NbYSi (space group P4/nmm, No. 129) was studied in HSE06, where its formation energy equals -0.74 eV per atom.
BiZnTa (space group I4/mmm, No. 139) was studied in HSE06 (remark: without LO-TO splitting), where its highest zone-center phonon equals 180 cm⁻¹.
Within PBEsol, AlGaInBAs4 (space group I-4, No. 82) is found to have an elastic constant C13 of 56.97 GPa, an elastic constant C33 of 115.9 GPa, an elastic constant C44 of 56.76 GPa, a Poisson's ratio (Hill average) of 0.257, a Vickers hardness (empirical estimate) of 6.807 GPa and a longitudinal speed of sound in a polycrystal of 5.200 km/s.
Ti6As (space group P-31m, No. 162) was studied in r2SCAN, where its volume equals 18.5 Å³ per atom.
NiPtCo4 (space group P6/mmm, No. 191) (at a pressure of 12 GPa) was studied in HSE06, where its volume equals 11.4 Å³ per atom.
Within revTPSS, D022 TiAl3 (space group I4/mmm) is found to have a volume of 15.6 Å³ per atom.
tetragonal HfO2 (at a pressure of 5 GPa) was studied in PET-OMAD-S (machine-learned potential), where its bulk modulus equals 216 GPa. Measurements on HfO2 (PbCl2 type, Pnma) at ambient pressure find a bulk modulus of 340 GPa.
Within r2SCAN, AlGaCdSeS2Te (space group P1, No. 1) (in the unit cell of MgGaAlSeS2Te) is found to have a mean distance to the nearest neighbour of 2.376 Å and a mean distance from the Cd site to its 4 nearest neighbours of 2.646 Å.
Rh2AlAu3S6 (space group C2/m, No. 12) was studied in rSCAN, where its electron effective mass equals 0.54 electron masses.
Within r2SCAN+rVV10, WMoSn (space group I4/mmm) is found to have a volume of 18.5 Å³ per atom.
Al2In2AsSb3 (space group P3m1, No. 156) was studied in r2SCAN (remark: without LO-TO splitting), where its highest zone-center phonon equals 347 cm⁻¹.
Ti3NbN4 (space group Pmmm, No. 47) was studied in r2SCAN+SOC, where its volume equals 9.8 Å³ per atom.
Within r2SCAN, BaZrAg (space group P4/nmm) is found to have a density of states within about 0.2 eV of the Fermi level of 1.357 states/eV per atom, a Drude plasma energy (mean over directions) of 2.558 eV, a Drude plasma energy (in the basal plane) of 2.945 eV, a resistivity times mean free path, ρλ (mean over directions) of 18.81 10⁻¹⁶ Ω m², a resistivity times mean free path, ρλ (in the basal plane) of 14.82 10⁻¹⁶ Ω m² and a resistivity times mean free path, ρλ (along c) of 40.72 10⁻¹⁶ Ω m².
Within PET-OMat-S (machine-learned potential), Au8CrZr (space group P4/m, No. 83) (in the unit cell of ZrTiAu8) is found to have a lowest optical phonon at the zone centre (negative if imaginary) of 54.06 cm⁻¹.
Within HSE06, BeCsBrCl2 (space group Cc, No. 9) (+1.2% [100] uniaxial strain) is found to have a computed band gap of 6.38 eV.
Within r2SCAN, KTlH2I4 (space group I422) is found to have a computed smallest direct gap of 3.716 eV.